First-principles data

| formula | symmetry | system | method | remark | spin-spin contribution to the zero-field splitting D [MHz] | absolute value of the rhombic ZFS parameter E (spin-spin part) [MHz] |
|---|---|---|---|---|---|---|
| 4H-SiC | P63mc | V_Si–F_C pair, polytype: 4H, defect charge: +2, total spin: 3/2, Si site: hexagonal, C site: quasi-cubic, approx. defect point group: Cs | DD-PBE0 on HSE06 geometries | such values missed their lab check; a state with opposed spins is lower; not HSE06's ground state; not corrected for spin contamination; values under 150 MHz may be the supercell's | 1368 | 3 |